DFT results

## Fe8Si(100) slab [I4/mmm], 10.9 Å thick film
hybrid DFT (HSE06) results
total magnetic moment per atom: 2.50 μB per atom

## Sc2MnTiO6 [R3]
DFT (PBEsol) results
largest single-site spin moment (m_max): 4.019 Bohr magnetons

## Ca2Ag4Zn3Al [C222], Li atom occupying a Zn lattice site (8-fold site), on 1 of 9 sublattice sites
PET-OMat-S (machine-learned potential) results
substitution energy E_sub: -0.10 eV

## Ti3Cu2(101) slab [I4/mmm], 12.0 Å thick film
EAM (force field) results
surface formation energy: 1.65 J/m2

## TiTa3Mo4 [P4/mmm], Zr atom occupying a Ta lattice site (site 2 of 3), on 1 of 12 sublattice sites
PET-OMat-S (machine-learned potential) results
substitution energy E_sub: 0.61 eV

## Ta7Mo, (100) film, about 9 Å thick ({110} on the underlying cubic axes), with Cr for the outermost Mo
SG4 results
work function φ: 4.65 eV

## SrZnGa2(001) slab [Cmcm], 10.1 Å thick film
rev-vdW-DF2 results
density of electronic states g(E) within roughly 0.2 eV on either side of the Fermi level: 0.697 states/eV per atom

## Sn3Ge3Si2 [Pmm2], As atom occupying a Si lattice site (next to 2 Ge and 2 Sn), on 1 of 8 sublattice sites
vdW-DF-cx results
theoretical energy separation between the highest filled and lowest empty states: 0.000 eV